GdLu₂Cd₃ (#63) | DFT (r2SCAN) | site magnetic moment (max.): 7.38 Bohr magnetons | magnetisation μ0M: 0.63 T | abs(P(EF)): 25 % | E(lowest non-FM order) − E(FM): 17 meV per magnetic atom
Ba2Sb (I4/mmm), (110) surface | RPBE | ΔE_ads of undissociated NH₃ at the RPBE level: -0.58 eV
TiN/HfO₂/SiO₂ heterostructure (t_HfO₂ = 2.75 nm, t_SiO₂ = 0.4 nm) whose cap, oxygen and contact planes respectively contain 1 Sc, 3 vacant site(s) and 4 vacant site(s) | drift-diffusion with the PBEsol/HSE06 barrier | threshold voltage: 0.0437 V | channel charge Qch/q: 11.4 10¹²/cm²
ZnTe grown in a hydrogen ambient (10^−1 bar, 850 °C, anion share 1) with Ag at a doping level of 10^20.7 cm⁻³ and given a post-growth anneal at 500 °C | VASP (PBEsol) | log₁₀(p/cm⁻³): 20.50 | acceptor ionisation energy: 0.0579 eV | common logarithm of the compensating charge per cubic centimetre: 18.61 | supersaturation (μ − μ_sat): 0.0699 eV
BaYInTe₄ (#62) | r2SCAN+rVV10 | density: 5.88 g cm⁻³ | signed distance to the hull of all other phases (positive above): 49 meV atom⁻¹ | atomisation energy per atom: 4.10 eV per atom
O3-NaScO2 (R-3m) | DFT (r2SCAN) | hole self-trapping energy: 0.36 eV | self-trapped hole level depth: 1.36 eV
(130) Th₃CN₂ surface (#71) | DFT-PBE | surface formation energy: 1.0 J/m2
Ba₂Pd (#166) | r2SCAN+rVV10 | average volume per atom: 45 Å³/atom
NbN/HfO₂/SiO₂ structure (t_HfO₂ = 1.4 nm, t_SiO₂ = 0.8 nm) containing 1 cap-plane Al, 3 O-plane N, 4 contact-plane W and 4 second-plane C atoms | DFT-PBE | ideal work of adhesion: 7.21 J/m2
AlN: AlN with 2 C and 1 H added, structure 9d6d98 | Our DFT code (PBEsol) | energy change from the start: -4.75 eV
Ti4Ge2N3 (P-3m1) | DFT (r2SCAN) | density: 5.94 g cm⁻³ | signed distance to the hull of all other phases (positive above): 87 meV atom⁻¹ | atomisation energy per atom: 5.90 eV per atom | density of states at the Fermi level: 0.32 per eV per atom
delafossite EuCuO₂ | DFT (r2SCAN) (remark: the magnetic order is undecided) | site magnetic moment (max.): 6.06 Bohr magnetons | magnetisation μ0M: 1.07 T | abs(P(EF)): 100 % | E(lowest non-FM order) − E(FM): 2 meV per magnetic atom
Ag with 0.18% Ca, 80 nm grains and Σ5(310) boundaries | PBE segregation energy in McLean's isotherm | solute concentration in the bulk of the grains: 0.016 at%
Si: the Si(001) surface with 2 Sn and 1 H added, structure 69e62f | DFT (r2SCAN) | energy change from the start: -0.28 eV
(100) tetragonal perovskite lead titanium oxide surface | r2SCAN+rVV10 | ionization potential (semilocal DFT): 5.39 eV | electron affinity (semilocal DFT): 3.33 eV [expt.: PbTiO3 (P4mm): ionisation energy 6.9 eV (valence band maximum relative to vacuum)]
NbC on eleven AlN monolayers on GaN at a strain of −2.4%, with In located in channel plane 4 | Our DFT code (PBE) (remark: planes in order from the GaN) | sheet carrier density ns: 20.0 10¹²/cm² | average barrier height: 2.12 eV | smallest buckling of any nitride plane: 0.61 angstrom | depth of the two-dimensional electron system (2DES): 8.20 angstrom | intersubband energy separation ΔE: 1.19 eV
⅓ CN + ⅓ NC + ⅓ P on the C face of 3C-SiC(111) at −1% strain | VASP (PBE) | grafting energy (ΔE_graft): 0.638 eV per site | ionization potential: 9.85 eV | electron affinity χs: 8.56 eV
Nb2V2N5 (C2/m) | DFT (r2SCAN) | density: 6.31 g cm⁻³ | signed distance to the hull of all other phases (positive above): 75 meV atom⁻¹ | atomisation energy per atom: 6.29 eV per atom | density of states at the Fermi level: 0.24 per eV per atom
(101̄0) Ba₂NiSi₃ surface (#189), without spin polarization | DFT (r2SCAN) | surface formation energy: 0.6 J/m2
Pt/Co₃/Ag₁ (ε = −2.5%) | DFT-PBEsol | strain energy of the magnetic and capping layers: 2.00 J/m2
1 µm of GaAs, doped to 1e15 cm⁻³ | golden-rule ionisation rates on PBE orbitals with energies matched to HSE06 | electron impact ionization threshold: 3.29 eV
CuInSe₂ (dopant: Zn, doping density: 10^18/cm³, growth: 950 °C at anion share 0.8 and Cu share 0.5) | VASP (PBEsol) (remark: a lower limit) | log₁₀ of the solute saturation concentration in cm⁻³: 21.50
(001) BaScPt₂ surface (#11) | DFT (r2SCAN) | work function Φ: 2.3 eV
La2TiTeS4 (Pnma) | r2SCAN+rVV10 | computed bandgap energy: 1.3 eV
HfBrCl (#166) | HSE06+D3 | heat of formation: -1.5 eV per atom
SrAl₂GeO₆ (#2) | DFT (r2SCAN) | density: 4.46 g cm⁻³ | signed distance to the hull of all other phases (positive above): 22 meV atom⁻¹ | atomisation energy per atom: 5.88 eV per atom
Ga₄AsSb₃ under +1.8% strain | DFT-PBEsol | energy of formation from the binary constituents: 22.1 meV atom⁻¹
tantalum oxyphosphate (#129) | DFT-PBEsol | computed bandgap energy: 3.8 eV
Ba₂Ru₃ZnP₄ (#129) | r2SCAN+rVV10 | computed bandgap energy: 0.0 eV
(110) Cs₂CuHSe₂ surface (#12) | r2SCAN+rVV10 | surface formation energy: 0.3 J/m2
Nd₃CuAl₅ (#164) | DFT (r2SCAN) (remark: 4f levels left out) | computed bandgap energy: 0.0 eV
WC-type zirconium monosulfide | DFT (r2SCAN) | heat of formation: -1.9 eV per atom